Computed values

According to r2SCAN+rVV10, a surface Si atom (bonded to O and 2 C, and to O of the adsorbate; 1.4 Å below the adsorbate-free surface's top heavy atom) beside reacted SO2 (turned into CH3O2S (with CH3 from the slab, on Si)) on SiO₂(101) (α-cristobalite, OSiMe3: 2.4 nm⁻², OH: 2.4 nm⁻²) (areal coverage of 0.61 per square nanometer) (remark: one of several forms of this termination; other products may be lower) has a bond length d(Si-O) of 1.65 Å, a minimum Si–C bond length of 1.84 Å, a longest Si–C bond length of 1.85 Å and a d(Si–O_ads) of 1.68 Å.

At the r²SCAN level, Si on Hf's site next to a vacancy of Hf in HfZrO4 in Pc (polar orthorhombic phase, Hf and Zr in alternate (001) planes, charge -4, C1 symmetry) shows a minimum Si-O bond distance at the defect site of 1.582 Å and a net spin magnetic moment of 0 Bohr magnetons.